crystal & space group & theory & remark & m$_{e}$* [m_e] \\
\hline
tetragonal Al$_{5}$P$_{4}$As & I$\bar{4}$m2, tetragonal & MS-B86bl & doubtful & 0.35 \\
cubic Mg$_{2}$FeH$_{6}$ (magnesium iron hexahydride) & Fm$\bar{3}$m, cubic & r²SCAN & - & 0.91 \\
Ba2LaBiO6 & R-3 & LDA & - & 0.53 \\
rhombohedral Sr$_{2}$CN$_{2}$O & R$\bar{3}$m, rhombohedral & MS1 & doubtful & 0.54 \\
cubic SrGeF$_{6}$ (strontium hexafluorogermanate) & Fm$\bar{3}$m, cubic & LDA & - & 0.62 \\
monoclinic CdZn$_{4}$Se$_{4}$Te & Cm, monoclinic & r²SCAN & - & 0.11 \\
monoclinic Cu$_{2}$Al$_{2}$SeS$_{3}$ & C2, monoclinic & GGA-PBEsol & - & 0.19 \\
orthorhombic La$_{4}$SeS$_{3}$F$_{4}$ & Fmm2, orthorhombic & r²SCAN & - & 0.43 \\
rhombohedral CsTlBa$_{2}$Br$_{6}$ & R3, rhombohedral & r²SCAN & - & 1.09 \\
cubic Na$_{4}$Br$_{3}$I & Pm$\bar{3}$m, cubic & HSE06 & - & 0.31 \\
orthorhombic CdZn$_{3}$O$_{4}$ & Amm2, orthorhombic & GGA-PBEsol & doubtful: the gap is so narrow that the bands may be inverted & 0.09 \\
In2GaP2As & C2 & r²SCAN & - & 0.07 \\
tetragonal NaGaSe$_{2}$ & I$\bar{4}$2d, tetragonal & HSE06 & - & 0.23 \\
monoclinic SrSnTe$_{2}$ & Cm, monoclinic & MN15-L & - & 0.34 \\
SrCaMgAsP & Cmc21 & LDA & - & 0.31 \\
Mg3HgSe2Te2 & R3m & rSCAN & - & 0.12 \\